H_i near the a-HfO2/a-SiO2 interface, amorphous HfO2 layer, 1.8 Å away from interface 1, bonded to 1 oxygen when the charge is +1 and to 2 hafnium when it is -1 / HSE (remark: one site in one model; its depth differs with its charge; this method missed its lab check; includes rebonding) / mass-weighted displacement ΔQ between the charge states (+1/-1) 10.9 amu^½ Å
α-cristobalite SiO2(101) with 2.4 OSiMe3 and 2.4 OH per nm², C atom (in a molecule with no bond to the surface; bonded to 2 H, N and C; one of 4 alike) of intact adsorbed Zr(NEtMe)4, coverage 0.61 per nm² / PBEsol ΔSCF on r2SCAN+rVV10 geometries (remark: not checked against measurements; one of several forms of this termination) / core-level C 1s binding-energy shift (relative to C bonded to 2 H, N and C in gaseous Zr(NEtMe)4) -0.64 eV
interstitial O atom near the interface of a HfO2 layer on Si(001), 0.9 Å from interface 2 into the Si, lower (001) Si face in contact with HfO2, 2×Si bonds for Q = 0, 2×Si bonds for Q = -2 / r²SCAN (remark: one site in one model; shallow levels aren't counted) / stable charge across the gap of Si 0.00 e
amorphous HfO2 on amorphous InGa3Zn2O8, O atom (bonded to 1 H at 0.96 Å and 2 Ga at 1.86 to 1.99 Å; bonded to the added H; 3.7 Å into the amorphous InGa3Zn2O8 from the interface) at an O vacancy with added H (charge +3; 4.2 Å into the amorphous InGa3Zn2O8 from the interface) in a stack / r2SCAN ΔSCF on HSE06 geometries (remark: atoms' shifts narrowly missed their lab check; one small model of the interface; includes a wider rearrangement of the stack; atoms move off their sites; the passivant doesn't stay bonded at the defect) / core-level O 1s binding-energy shift (relative to the same atom without the defect) 2.70 eV